CaMgSi2O6 glass, reaction Ca-O + H2 → Ca-H + H-O of one molecule with one Ca-O bond, one typical bond of length 2.36 Å, attacked Ca linked to 6 O, leaving O linked to 1 Si, 1 Mg and 1 Ca making 104° and 129° with the bond
functional: PBE0-D3(BJ) on r2SCAN+rVV10 geometries
remark: the same calculation in r2SCAN+rVV10 missed its lab check on reaction energies; a learned potential made the glass; other bonds change too; the search is unsure in glasses with a metal; the attacked bond doesn't fully break
energy of reaction from the separated gas molecule and glass, negative when energetically favored: 2.20 eV

SiC in F-43m, Ta on Si's site at the C core of the Lomer edge dislocation, Burgers vector 1/2⟨110⟩, line along ⟨110⟩, glide plane (001), core structure: 5/7 ring, one defect per 12.3 Å of line
functional: r2SCAN
remark: the crystal between the cell's cores is strongly sheared
nearest-neighbour distance of Ta in the bulk, charge state +1: 2.02 Å
Löwdin partial charge of Ta in the bulk for the +1 charge state: 1.25 e

MgZn7Se8 in F-43m, arsenic atom occupying a magnesium lattice site, chemically ordered alloy
functional: DD-RSH-CAM
remark: a charge may not be stable
upper limit of the stable charge-state range: 3 e

Ge(110) with one F bonded to every outermost Ge atom, etch step (*Ge)GeF3 + H(g) → *Ge• + GeHF3(g) (H• breaking the last Ge-Ge back bond; once the site has reacted with 2 F2), surface unit cell of 1.36 nm²
functional: transition-state theory on r2SCAN+rVV10
remark: this method missed its lab check on barriers; a barrierless path may exist; semilocal DFT tends to lower or remove radicals' barriers
log10(rate/s⁻¹) per free site, from the gas at 1 Torr and 25 °C: -1.7
log10(rate/s⁻¹) per free site, from the gas at 1 Torr and 250 °C: 1.2
log10(rate/s⁻¹) per free site, from the gas at 1 Torr and 600 °C: 2.8

an O dangling bond (backed by two Al) near the interface of amorphous Al2O3 on monolayer MoS2, 1.6 Å into the amorphous Al2O3 from interface 1, total charge 0, reaction: O-H + H′2 → O-H′ + HH′
functional: HSE06+D3(BJ) + transition-state theory with a kT/h prefactor
remark: one path at one site in one model; an end point may not be fully relaxed; not checked against measurements
common logarithm of the zero-point-corrected back-reaction rate in s⁻¹ at 125 °C: -5.3
common logarithm of the zero-point-corrected back-reaction rate in s⁻¹ at 400 °C: 2.4

HfC in Fm-3m, interstitial boron diffusion, B in 2-fold C coordination at the rate-determining saddle point for three-dimensional diffusion
functional: r2SCAN
remark: rough, from a coarse k-mesh
defect relaxation volume: 10.3 Å³

monoclinic ZrO2 in P21/c, Al on Zr's site next to La on Zr's site, charge -1, spin 1/2, about C1 symmetry, nucleus: Zr with 7 O at 2.03 to 2.36 Å, 2.15 Å from the atom with the most spin
functional: r2SCAN on HSE06 geometries
remark: this charge is never the stable one
⁹¹Zr quadrupole coupling constant CQ: -38.9 MHz
spin density integrated over the atom's Voronoi cell: -0.017 electrons

Si (Fd-3m) with Be on 1.56% of the Si sites (7.7×10²⁰ cm⁻³), periodic array of neutral dopants, at the undoped r2SCAN lattice, no spin-orbit coupling
functional: HSE06 on r2SCAN geometries
remark: not checked against measurements
number of free holes contributed by each dopant atom: 2
calculated intrinsic band gap of the host material: 1.142 eV

SiMe3(NMe2) adsorbed on bare amorphous HfO2, adsorbed without dissociation, 0.84/nm²
functional: ωB97M-V//r2SCAN+rVV10
remark: not checked against measurements; one small patch, and a learned potential made the glass
adsorption energy, negative when adsorption is favourable: -1.91 eV

amorphous SiO2 with a surface OH density of 4.1 nm⁻², band of the symmetric C-H stretch of CH2 bonded to C and Si (one mode per cell) at the reacting site after the step O-H* + O-Si(nPr)Cl2* → (O)2Si(nPr)Cl* + HCl (earlier: Si(nPr)Cl3 binds at O-H and loses Cl as HCl), 1.5 nm² supercell
functional: PBEsol
remark: not checked against measurements; one small patch, and a learned potential made the glass; the product may have lower forms; rough, from few k-points
in-plane IR intensity per cell (x + y): 3.2 km/mol

amorphous indium gallium oxide with an atomic In:Ga ratio of 1:1, O atom (bonded to 1 In and 2 Ga; 3.00 Å from the defect) at an O vacancy with one H 3.2 Å away (charge -1; as H on metal; the missing O was bonded to 1 In and 2 Ga; the metals nearest to the vacant site are In at 1.7 Å, Ga at 1.7 Å, Ga at 2.2 Å, Ga at 2.6 Å and Ga at 3.5 Å)
functional: HSE06 on r2SCAN geometries
remark: such values missed their lab check; a learned potential made the glass; metals trap two of the electrons, and in HSE06 such forms are almost never as stable as charge +1; includes a lasting rearrangement of the glass
C_Q (e²qQ/h) of ¹⁷O: 5.97 MHz

Sc on Hf's site near the interface of monoclinic HfO2(001) on amorphous SiO2, 1.1 Å from interface 2 on the m-HfO2 side, 7-fold O-coordinated site
functional: HSE06
remark: one site in one model; this method missed its lab check
isotropic HFCC (17O) of the atom with the largest spin population, charge state 0: -101.2 MHz

Zr2Al2O7 glass, reaction Zr-O + HBr → Zr-Br + H-O of one molecule with one Zr-O bond, at one typical 2.19 Å bond of the attacked ZrO7 unit, leaving-group O attached to 1 Al and 3 Zr, its other bonds at 101°, 105° and 114° to this one
functional: r2SCAN+rVV10
remark: not checked against measurements; a learned potential made the glass; other bonds change too; the search is unsure in glasses with a metal
ΔE(free molecule + empty glass → pre-reaction complex): 4.03 eV

reaction ZrCpCl2* + AlH3Cl* → ZrHCpCl2* + AlH2Cl* on Al-terminated D023-ZrAl3(110)
functional: optB88-vdW//rev-vdW-DF2
remark: this method puts whole depositions too far uphill
reaction energy relative to isolated adsorbed species, without coadsorbate interactions: -0.52 eV

HfZrO4 in Pc, titanium atom occupying a hafnium lattice site next to a gallium atom occupying a hafnium lattice site, ordered alloy, lowest-energy configuration for each charge state
functional: DD-r2SCAN
remark: not checked against measurements
lowest principal value of the defect elastic dipole, q = -1, Fermi energy at the valence-band maximum (expansion positive): -8.8 eV
middle eigenvalue of the elastic dipole tensor, charge state -1, EF at the valence band maximum (positive for lattice expansion): -4.4 eV
highest principal component of the elastic dipole tensor, P_max (charge state -1, Fermi level at the valence band maximum, positive for expansion of the host): 2.1 eV

InAl3P4 in P-43m, zinc interstitial defect, chemically ordered alloy
functional: r2SCAN
dNN(Zn–P) at q = +2: 2.35 Å
dNN(Zn–Al) at q = 0: 2.52 Å

amorphous gallium zinc oxide with an atomic Ga:Zn ratio of 2:1, O atom (bonded to 1 Ga and 2 Zn; 3.33 Å from the defect) at interstitial H (charge +1; as a hydroxyl; nearest metals Ga at 2.3 Å, Ga at 2.5 Å, Ga at 2.5 Å, Ga at 2.7 Å and Zn at 2.8 Å)
functional: HSE06 on r2SCAN geometries
remark: such values missed their lab check; a learned potential made the glass; includes a lasting rearrangement of the glass
C_Q (e²qQ/h) of ¹⁷O: 5.61 MHz

the transition state of the gas-phase protolysis MoHCp(CO)3 + HCOOH → Mo(HCOO)Cp(CO)3 + H2, singlet path
functional: ωB97X-D3(BJ)
imaginary frequency magnitude: 447 cm⁻¹
Mo···H separation in the additional bonding contact between the reactants: 2.16 Å
Mayer bond order (MBO) of the additional Mo–H bond linking the reactants: 0.15
Hirshfeld fragment charge (first reactant): 0.49 e

hexagonal BN, silicon atom occupying a boron lattice site next to an aluminum atom occupying a boron lattice site, at the measured lattice, charge +1, atom: Si with 4 N at 1.63 to 1.98 Å, part of the defect
functional: r2SCAN
net Bader charge on Si in the ground state: 3.05 e

the aqueous cleavage of the Ge-Si bond of GeH2(SiH3)-SiH3 (a cluster model of SiGe) by HF, no further explicit waters, etchant at 1 mol/L, direct path with no adduct
functional: DLPNO-CCSD(T)/CBS//B3LYP-D4 plus ωB97M-V/SMD solvation
remark: this method missed its lab check; the change with temperature is unreliable; ωB97M-V's barriers for Ge and SiGe are far above those from measured etch rates
decadic logarithm of the Eyring–Polanyi rate per bond in s⁻¹ at 80 °C with etchant at 1 mol dm⁻³: -19.0

clean α-Al2O3(0001) slab, F atom (bonded to C, and to Al of the surface) of intact adsorbed CH3F, coverage 0.73 × 10¹⁴ cm⁻²
functional: HSE06 ΔSCF on r2SCAN+rVV10 geometries
remark: its lab check passed, but had no case like this; less sure, as electrons probably drifted into a level that the hole pulls down
F 1s core-level binding energy (CLBE, from the surface's pre-adsorption vacuum level, aligned to one measured peak): 693.96 eV

zinc blende AlAs, titanium atom occupying an aluminum lattice site, spin magnetic moments of 1 and 2 μB in charge states 0 and -1, respectively
functional: HSE06
remark: such values missed their lab check
relaxation energy in charge state 0, from the equilibrium geometry of charge state -1: 0.14 eV
S (q = 0, from the q = -1 geometry): 4.9
effective vibrational quantum ħΩ at charge 0 along the generalized coordinate Q between charge states 0 and -1: 25 meV
relaxation energy in charge state -1, from the equilibrium geometry of charge state 0: 0.13 eV
S (q = -1, from the q = 0 geometry): 4.8
effective vibrational quantum ħΩ at charge -1 along the generalized coordinate Q between charge states 0 and -1: 24 meV

2-atom tin cluster supported on monolayer HfS2 in the 1T phase, lowest-energy geometry found, no chemical reaction with the support
functional: PBEsol
remark: the same calculation in r2SCAN+rVV10 missed its lab check; the program warned about an electronic state
per-atom atomization energy of the supported cluster, to free atoms and the bare surface: 2.56 eV

amorphous indium gallium oxide with an atomic In:Ga ratio of 1:2, O atom (neighbours Ga at 1.87 Å (which has 4 O), Ga at 1.89 Å (4 O), Ga at 1.93 Å (4 O); 1.67 Å from the defect) at an O vacancy (charge +2; the missing O was bonded to 1 In and 2 Ga; nearest metals Ga at 2.0 Å, Ga at 2.1 Å, In at 2.2 Å, Ga at 3.3 Å and Ga at 3.5 Å), smeared by 1 eV, energy axis anchored to the peak position measured for ZnO
functional: LAK with a full core hole on r2SCAN geometries
remark: such values missed their lab check; a learned potential made the glass
O K-edge absorption onset at a cross section of 0.25 Mb: 533.13 eV
center of gravity of the O K-edge absorption from 528 to 548 eV: 538.65 eV
O K-edge XAS peak position (1st of 2 peaks): 535.1 eV
photon energy of O K-edge absorption peak 2 of 2: 537.4 eV

gaseous AsPhCl2, name: dichloro(phenyl)arsine
functional: G0W0@ωB97X-D3(BJ)//ωB97X-D3(BJ)
binding energy of occupied level 1 counted down from the HOMO, degenerate levels counted once: 9.7 eV
binding energy of occupied level 2 counted down from the HOMO, degenerate levels counted once: 9.9 eV
binding energy of occupied level 3 counted down from the HOMO, degenerate levels counted once: 11.3 eV
binding energy of occupied level 4 counted down from the HOMO, degenerate levels counted once: 11.5 eV
binding energy of occupied level 5 counted down from the HOMO, degenerate levels counted once: 11.7 eV
binding energy of occupied level 6 counted down from the HOMO, degenerate levels counted once: 12.5 eV

beta-Si3N4 in P63/m, C on N's site next to a vacancy of N, on the N site with 3 Si neighbours at a mean 1.73 Å and the N site with 3 Si neighbours at a mean 1.74 Å, net spin 0 μB at charge 0 and 1 μB at charge -1
functional: r2SCAN
remark: this method missed its lab check
(0/-1) acceptor level above the valence band: 2.85 eV
(0/-1) acceptor level below the conduction band: 2.14 eV

hydrogenated amorphous carbon (a-C:H) with 36% H (modelled as C96H54), reaction C-C + HBr → C-Br + H-C of one molecule with one C-C bond, at one 1.58 Å bond picked for a low transition state, with the attacked C bonded to 1 H and 2 C, and the leaving C to 4 C at angles of 91°, 113° and 133° to the bond
functional: r2SCAN+rVV10
remark: the glass is a bond-switching model; the search may have missed a lower form
calculated Γ–Γ gap of the periodic cell in the product configuration: 2.15 eV

aqueous [WO2(C2H4NO2)(OH)2]⁻ ion, distorted octahedral, singlet, ligand bound by 1 O on N and 1 carbonyl O, protonated at amide N; ligand, in any protonation state: acetohydroxamate
functional: ωB97M-V/SMD//B3LYP-D4 with no outer waters
IAO charge on W: 2.04 e
intrinsic atomic orbital charge on the acetohydroxamate ligand: -0.49 e
average IAO charge per oxo ligand: -0.78 e
mean partial charge per coordinated hydroxide in the intrinsic atomic orbital basis: -0.50 e
most positive H atomic charge (IAO): 0.394 e

amorphous In-Ga-Zn oxide (In:Ga:Zn = 3:2:1), In atom (bonded to 5 O; 3.04 Å from the defect) at interstitial H (charge +1; as a hydroxyl; nearest metals Zn at 2.3 Å, Ga at 2.4 Å, In at 2.6 Å, Ga at 3.0 Å and In at 3.0 Å)
functional: r2SCAN
remark: not checked against measurements; a learned potential made the glass; without the cell's charged background, about 0.2 eV higher per unit of positive charge; with the core hole its sign may differ
initial-state contribution to the In 1s binding energy shift from the average over In atoms in the defect-free film: -0.32 eV
initial-state In 1s core-level binding energy shift relative to the same atom in the defect-free structure: -0.14 eV

ferroelectric LiNbO3 in R3c, silicon atom occupying an oxygen lattice site
functional: HSE06
remark: a charge may not be stable; the host's gap is unsure
(-1/-2) double acceptor level below the conduction band: 0.14 eV

Si(100)-(2×1), with one H on each dimer atom, etch step (*Si)2(*SiH)Si• + IF5(g) → (*Si)2(*SiH)SiF + IF4(g) (the dangling bond taking F from IF5), 1.18 nm² cell
functional: transition-state theory on HSE06-D3(BJ)//r2SCAN+rVV10
remark: this method missed its lab check on barriers; semilocal DFT tends to lower or remove radicals' barriers
log10(r/s⁻¹) for barrier crossing per vacant site from the gas at 1 Torr and 25 °C: 4.0
log10(r/s⁻¹) for barrier crossing per vacant site from the gas at 1 Torr and 250 °C: 3.3
log10(r/s⁻¹) for barrier crossing per vacant site from the gas at 1 Torr and 600 °C: 3.1
log10 k (k in s⁻¹, reaction from the adsorbed state, 25 °C): 9.7
log10 k (k in s⁻¹, reaction from the adsorbed state, 250 °C): 11.2
log10 k (k in s⁻¹, reaction from the adsorbed state, 600 °C): 12.1

gaseous CrOF2, name: difluorooxochromium
functional: binary-encounter-Bethe (BEB) theory on G0W0 levels//ωB97X-D3(BJ)
remark: not checked against measurements
electron collisional ionisation rate coefficient in a Maxwellian plasma with kT_e = 2 eV: 3.4e-17 m³/s
electron collisional ionisation rate coefficient in a Maxwellian plasma with kT_e = 3 eV: 4.7e-16 m³/s
electron collisional ionisation rate coefficient in a Maxwellian plasma with kT_e = 5 eV: 4.7e-15 m³/s
electron collisional ionisation rate coefficient in a Maxwellian plasma with kT_e = 10 eV: 3.3e-14 m³/s